Calculated properties

Ba1 Ir1 N1 (space group P4₂/mmc, tetragonal) by DFT (r2SCAN) → average QTAIM atomic volume of Ba 23.9 Å³, average QTAIM atomic volume of Ir 26.0 Å³, average QTAIM atomic volume of N 12.3 Å³
Al1 Mn2 Pd3 (space group P2/m, monoclinic) by DFT (r2SCAN) → minimum Pd–Al interatomic distance 2.60 Å, minimum Mn–Pd interatomic distance 2.67 Å
Ba2 Pd1 Pt2 (space group C2/c, monoclinic) by DFT (r2SCAN) → Fermi-level density of states g(E_F) in the presence of SOC 0.27 per eV per atom
Ba2 Ga3 In5 (space group P-4m2, tetragonal) by DFT (r2SCAN) → minimum In–Ga interatomic distance 2.71 Å, minimum Ga–Ga interatomic distance 2.78 Å, minimum In–In interatomic distance 2.97 Å, minimum Ba–In interatomic distance 3.64 Å
Mg2 Pd1 Pt3 Si4 (space group P-4m2, tetragonal) by DFT (r2SCAN) → unscreened free-carrier plasma energy ħω_p 5.13 eV, minimum unscreened plasma energy over polarizations 4.95 eV, lowest plasmon energy 18.98 eV, localized surface plasmon resonance quality factor −ε_1/ε_2 at 633 nm 0.33, fraction of incident sunlight absorbed by an opaque specimen 35 %, VLT (10 nm film) 29 %
MnTa2Te6 (space group C2/m) by r²SCAN+rVV10 → minimum Mn–Te interatomic distance 2.69 Å, minimum Ta–Te interatomic distance 2.76 Å
Pt5B2 (space group C2/c) by DFT (r2SCAN) → B-site V_zz 0.44 ×10²¹ V/m², electric field gradient asymmetry η at the boron nucleus 0.25, unsigned quadrupole coupling constant (QCC) of B 0.434 MHz, highest nuclear quadrupole resonance frequency of boron 0.219 MHz
Br6 H1 U1 (space group P-1, triclinic) by r²SCAN+rVV10 → average volume per atom 30.6 Å³ per atom